Simulation summary

tetragonal BaTiO₃(001) thin film (space group P4mm) with vanadium (001) top and bottom electrodes shorted together, 17 cation planes thick, ending in TiO2, bcc V strained to fit the film, abrupt single-domain model, planes counted from the interface that the polarization points away from | r2SCAN+rVV10 (remark: not checked against measurements; the electrode is strained by up to 5.9%) | mean Bader charge per cation in cation plane 13 2.29 e | mean Bader charge per cation in cation plane 14 1.56 e | mean Bader charge per cation in cation plane 15 2.27 e | mean Bader charge per cation in cation plane 16 1.57 e | mean Bader charge per cation in cation plane 17 1.83 e
w-Zn₀.₆₇Mg₀.₃₃O with 8.33% Al and 4.17% compensating vacancies on the cation sublattice, stress-free, one quasi-random Zn26Mg16Al4O48 cell | DFT (PBEsol) (remark: not checked against measurements) | ε_⊥^S (static, E ⊥ c) 7.87 | static dielectric constant parallel to c at constant strain, ε_∥^S 9.48
HfZrO4 (Pc), Mg on Hf's site, an ordered alloy, in its lowest form at each charge | DD-r2SCAN (remark: the supercell may bias an open shell's anisotropy; not checked against measurements) | P_min (q = -1, E_F at VBM), lowest principal value of the elastic dipole tensor P_ij (P > 0 for expansion) -2.0 eV | P_2 (principal elastic dipole components ordered P_1 ≤ P_2 ≤ P_3, positive = expansive), q = -1, E_F = E_VBM 2.6 eV | largest elastic dipole eigenvalue at charge -1, Fermi energy at the valence-band maximum (positive if the lattice expands) 5.1 eV
hcp Ru(0001)–S–Ru(0001) junction with 12.3 S atoms per nm², listed from the bottom up, close-packed rows parallel | DFT (r2SCAN) (remark: an idealized interface) | net areal charge of the S from Bader (QTAIM) partitioning -5.5 e/nm²
non-crystalline In₂O₃, In atom (bonded to 6 O at 2.08 to 2.57 Å), defect-free, quenched sample 4 | DFT (r2SCAN) (remark: such values missed their lab check, which had only other elements; a learned potential made the glass) | C_Q (e²qQ/h) of ¹¹⁵In -208 MHz | asymmetry η_Q of the quadrupole coupling tensor 0.82
H-terminated Si(100)-(2×1), one H per dimer atom, etch step (*Si)SiCl3 + Cl(g) → *Si• + SiCl4(g) (Cl• breaking the last Si-Si back bond; once the site has reacted with 2 HCl), 1.18 nm² cell | r2SCAN+rVV10 (remark: this method missed its lab check on barriers; a barrierless path may exist; its electronic state is in doubt; semilocal DFT tends to lower or remove radicals' barriers; the saddle covers only a later part of the step; the saddle covers only part of the step) | E_TS − E_products(ads) 1.61 eV
free pair of neutral potassium and rhodium atoms, lowest electronic state found, spin-unrestricted | scalar-relativistic r2SCAN | ⟨S²⟩(R = 0.6 Å) 0.00 | ⟨S²⟩(R = 0.7 Å) 0.00 | ⟨S²⟩(R = 0.8 Å) 0.00 | ⟨S²⟩(R = 0.9 Å) 0.00 | ⟨S²⟩(R = 1 Å) 0.00 | ⟨S²⟩(R = 1.1 Å) 0.00
ZrO₂:In (Pca2₁, 6.25% cation-site substitution, 1.56% of O sites vacant for charge balance), (111) film at -2% biaxial strain, one quasi-random Zr30In2O63 cell | DFT (r2SCAN) (remark: not checked against measurements) | average clamped static dielectric constant 24.6 | static dielectric constant perpendicular to the film plane at constant strain 25.8 | average high-frequency dielectric constant ε_∞ 4.98 | clamped static relative permittivity along a (long axis) 20.4 | static relative permittivity ε_r along the b axis at constant strain 25.2 | static relative permittivity ε_r along the polar c-axis at constant strain 28.3
amorphous InGaZnO4, Ga atom (neighbours O at 1.81, 1.83, 1.84 and 1.89 Å; nearest metal Zn at 3.09 Å; 2.44 Å from the defect) at interstitial H (charge +1; as a hydroxyl; nearest metals Zn at 2.2 Å, Ga at 2.4 Å, In at 2.7 Å, Ga at 2.8 Å and In at 2.9 Å) | r2SCAN ΔSCF (remark: not checked against measurements; a learned potential made the glass; without the cell's charged background, about 0.2 eV higher per unit of positive charge) | core-electron binding energy shift ΔCEBE of Ga 2p from the Ga mean in the defect-free film 0.24 eV
baddeleyite-type (P21/c) ZrO₂ with 4.69% of O sites left empty and no charge compensation of the vacancies, stress-free, Zr32O61 cell | DFT (r2SCAN) (remark: not checked against measurements) | E − E_Pca2_1 -40.2 meV per formula unit
non-crystalline Ga₂O₃, Ga atom (neighbours O at 1.84, 1.92, 1.97 and 2.02 Å; H at 1.71 Å; nearest metal Ga at 2.87 Å; 1.7 Å from the defect) at an O vacancy holding one H (charge +1; as H on metal; the missing O was bonded to 3 Ga; nearest metals Ga at 1.7 Å, Ga at 1.9 Å, Ga at 2.5 Å, Ga at 3.1 Å and Ga at 3.5 Å) | DFT (r2SCAN) (remark: not checked against measurements; a learned potential made the glass; without the cell's charged background, about 0.2 eV higher per unit of positive charge; with the core hole its sign may differ) | initial-state ΔBE(Ga 1s) vs. the Ga mean in the defect-free film 0.74 eV | initial-state Ga 1s core-level shift (CLS) from the same atom's binding energy in the pristine structure 0.66 eV
HfO2/SiO2 on Si0.75Ge0.25(001) strained to Si, model's 4 Ge atoms bonded to two Ge and two Si in the Si0.75Ge0.25 in a stack | PBEsol on HSE06 geometries (remark: atoms' shifts narrowly missed their lab check; one small model of the interface; the alloy is an ordered stand-in) | mean initial-state Ge 2p BE shift vs. the mean line inside the Si₀.₇₅Ge₀.₂₅ 0.04 eV | minimum initial-state ΔBE(Ge 2p) vs. mean line in the Si₀.₇₅Ge₀.₂₅ interior 0.02 eV | top of the range of initial-state Ge 2p core-level shifts referenced to the average line inside the Si₀.₇₅Ge₀.₂₅ 0.07 eV
Hf₀.₅Zr₀.₅O₂:La (Pca2₁, 6.25% cation-site substitution, 1.56% of O sites vacant for charge balance), clamped to the polar phase's (111) plane at -3% biaxial strain, in its own lowest orientation, one quasi-random Hf15Zr15La2O63 cell | DFT (r2SCAN) (remark: not checked against measurements) | minimum pseudocubic lattice parameter 5.054 Å | middle pseudocubic lattice parameter 5.095 Å | longest pseudocubic lattice parameter 5.232 Å
third saddle point along the reaction path for Ge–O bond rupture by H₃PO₄ in water-solvated Ge(OH)₂F-OGe(OH)₃ (cluster model for GeO₂), 3 further explicit waters, etchant at 1 mol/L, associative path; at this point: Ge-O breaks | ωB97M-V/SMD//B3LYP-D4 | Wiberg index of the scissile Ge–O bond to the leaving group 0.07 | intrinsic atomic orbital (IAO) charge on the Ge center 1.84 e | intrinsic atomic orbital (IAO) charge of the departing oxygen -0.86 e
a-GaZnO (Ga:Zn = 5:1), O atom (bonded to 3 Ga; 3.94 Å from the defect) at interstitial H (charge +1; as a hydroxyl; nearest metals Ga at 2.5 Å, Ga at 2.5 Å, Zn at 2.6 Å, Zn at 2.9 Å and Ga at 3.1 Å) | DFT (r2SCAN) (remark: such values missed their lab check; a learned potential made the glass) | ¹⁷O NMR quadrupolar coupling parameter C_Q 6.04 MHz | asymmetry η_Q of the quadrupole coupling tensor 0.56
gaseous VBr2, name: vanadium dibromide | ωB97X-D3(BJ) | harmonic wavenumber of normal mode 1 of 4 in order of increasing frequency 34 1/cm | harmonic wavenumber of normal mode 2 of 4 in order of increasing frequency 35 1/cm | harmonic wavenumber of normal mode 3 of 4 in order of increasing frequency 209 1/cm | harmonic wavenumber of normal mode 4 of 4 in order of increasing frequency 403 1/cm
the gas-phase reaction BiCl2(NHtBu) → BiCl2 + NHtBu | a collision-limit estimate on r2SCAN-D4//PBE0-D3(BJ) (remark: not checked against measurements) | log10 k_∞ (s⁻¹), upper bound, 200 °C -2.7 | log10 k_∞ (s⁻¹), upper bound, 300 °C 1.3 | log10 k_∞ (s⁻¹), upper bound, 400 °C 4.0
asymmetric 61.9° grain boundary (1 -5 5)/(-7 -1 1) (Σ17) in fluorite CoSi2 | DFT (r2SCAN) (remark: not checked against measurements; may depend on the cell's size) | grain boundary energy 1.13 J/m²
the gas-phase reaction SiMe3(OEt) + HF → SiMe3F + EtOH | transition-state theory on ωB97M-V//PBE0-D3(BJ) (remark: not checked against measurements; the barrier from the reactants' complex may be much higher) | log10(k_obs/s⁻¹) under pseudo-first-order conditions, 100 Pa co-reactant, 200 °C -5.2 | log10(k_obs/s⁻¹) under pseudo-first-order conditions, 100 Pa co-reactant, 300 °C -3.9 | log10(k_obs/s⁻¹) under pseudo-first-order conditions, 100 Pa co-reactant, 400 °C -3.0
the gas-phase dissociative electron attachment e⁻ + BCl3(NH3) → BCl2(NH3)⁻ (as loosely held pieces) + Cl | CCSD(T)//ωB97X-D3(BJ) (remark: not checked against measurements) | thermodynamic energy threshold E_thr at 0 K 4.38 eV
gas-phase reaction BiH2(SMe) → BiH + MeSH | transition-state theory on r2SCAN-D4//PBE0-D3(BJ) (remark: not checked against measurements; the products need a change of spin) | lg(k∞/s⁻¹) at T = 200 °C 1.4 | lg(k∞/s⁻¹) at T = 300 °C 3.5 | lg(k∞/s⁻¹) at T = 400 °C 5.0
beta-silicon nitride, N_Si defect, charge +2, spin 1/2, about Cs symmetry, nucleus: Si with 4 N at 1.73 to 1.75 Å, 3.35 Å from the atom with the most spin, mean of 2 alike | DD-PBE0 on HSE06 geometries | integrated spin magnetization in the atom's Voronoi volume 0.000 electrons
CH₃CH* → CH₃* + CH* on Rh(211) | rev-vdW-DF2 (remark: not checked against measurements) | surface reaction energy ΔE, each adsorbate in its own cell -0.39 eV
gaseous SiF3(SMe) | PBE0-D3(BJ) | electric dipole moment 2.55 D | E_HOMO -7.85 eV | computed E_LUMO − E_HOMO 7.22 eV | zero-point vibrational energy (ZPVE) 128.8 kJ mol⁻¹ | S°_298 364 J/(mol K) | strongest IR band position (harmonic) 861 1/cm